Computed values

## the gas-phase ligand exchange MoCl4 + Al(CH3)3 → Mo(CH3)Cl3 + Al(CH3)2Cl
ωB97X-D3(BJ) results
ΔS_rxn at 298 K and 1 bar: 15.1 J/(mol K)
zero-point energy correction to the reaction enthalpy: 1.9 kJ/mol

## dissociative electron capture by gaseous MoCl5 to give MoCl4⁻ and atomic chlorine
CCSD(T)//ωB97X-D3(BJ) results
remark: not checked against measurements; a large triples correction
thermochemical onset at 0 K: -0.98 eV

## wz-AlN:Mg,Sn with 16.7% Mg and 16.7% Sn as percentages of all cation sites, zero external stress, random alloy modelled by one Al32Mg8Sn8N48 SQS, no domain walls
HSE06 hybrid DFT results
remark: not checked against measurements
elastic constant C11: 332 GPa
elastic constant C12: 125 GPa
elastic constant C13: 100 GPa
elastic constant C33: 310 GPa
elastic constant C44: 97 GPa

## layered hexagonal (held flat) Ga0.75Sc0.25N with Gd on 16.7% of the cation sites, stress-free, one quasi-random Ga28Sc12Gd8N48 cell
r2SCAN meta-GGA results
remark: not checked against measurements
unit-cell parameter a: 3.540 Å
unit-cell parameter c: 4.712 Å

## In2O3(111) (bixbyite, Ia-3, fluorinated surface, 3.4 F/nm²), reaction In(CH3)2* + F* → In vacancy + InF(CH3)2(g) at a top In atom (originally bonded to 3 O and 3 F), surface unit cell of 1.78 nm²
rev-vdW-DF2//r²SCAN+rVV10 results
remark: not checked against measurements; a state may be metastable
energy required for desorption of the etch product: 2.06 eV

## amorphous In-Ga-Zn-O (In:Ga:Zn = 1:3:6), O atom (bonded to 4 Zn; 2.96 Å from the defect) at an O vacancy (charge +2; the missing O was bonded to 4 Zn; nearest metals Zn at 2.2 Å, Zn at 2.3 Å, Zn at 2.5 Å, Zn at 2.6 Å and Zn at 2.7 Å)
r2SCAN meta-GGA results
remark: such values missed their lab check; a learned potential made the glass
oxygen-17 quadrupolar coupling C_Q: 3.29 MHz
EFG tensor asymmetry: 0.84

## electron-attachment-induced NH2 loss from gas-phase CoF(NH2) giving CoF⁻
ωB97M-V//ωB97X-D3(BJ) results
remark: not checked against measurements
thermochemical onset at 0 K: 2.03 eV

## amorphous In-Ga-Zn-O (In:Ga:Zn = 1:1:4), O atom (neighbours Zn at 1.88 Å (which has 3 O), Zn at 2.11 Å (4 O), In at 2.15 Å (6 O), In at 2.21 Å (6 O); 2.75 Å from the defect) at an O vacancy holding one H (charge +1; as H on metal; the missing O was bonded to 1 Ga and 2 Zn; nearest metals Zn at 1.9 Å, Ga at 1.9 Å, Zn at 2.3 Å, Zn at 3.5 Å and In at 3.6 Å)
r²SCAN ΔSCF results
remark: not checked against measurements; a learned potential made the glass; without the cell's charged background, about 0.2 eV higher per unit of positive charge
O 1s BE shift vs. mean O BE of the defect-free film: 0.42 eV

## the reaction Ru(Me-amd)2(CO)2* → Ru(Me-amd)2(CO)* + CO* on Ru(0001), Me-amd: N,N'-dimethylacetamidinate
RPBE//rev-vdW-DF2 results
intrinsic activation energy of the surface step, from the adsorbed reactant: 0.43 eV
energy of the activated complex relative to the reactant in the gas phase: 0.26 eV

## the reaction AlO* → Al* + O* on Mo(110)
rev-vdW-DF2 results
remark: this method puts whole depositions too far uphill
ΔEr (each adsorbed species calculated separately): -0.28 eV

## noncentrosymmetric orthorhombic Pca2₁ polymorph of ZrO2, (111) film, ε_biax = +3%, homogeneous ferroelectric switching, oxygen-crossing path, Pbcm intermediate structure
DFT-LDA results
remark: not checked against measurements
polarization switching barrier: 165.6 meV per formula unit
c-axis spontaneous polarization, half the polarization change on switching: 72.7 μC/cm2

## surface V_Pd on Pd2Si(11-21) (Fe2P prototype, Pd/Si termination), surface atoms displaced to the lowest-energy structure found in the as-cut cell
r2SCAN meta-GGA results
remark: this method missed its lab check on pure metals' adatoms; the crystal distorts easily, so it may depend on the cell; the path runs obliquely to this direction
barrier height for migration along the [11-2] direction: 1.00 eV
diffusion activation energy Q = E_f + Em along [11-2], stoichiometric crystal at 300 °C: 1.67 eV
migration barrier across [11-2]: 1.00 eV
Arrhenius activation energy for diffusion (formation + migration) at right angles to [11-2], stoichiometric material at 300 °C: 1.67 eV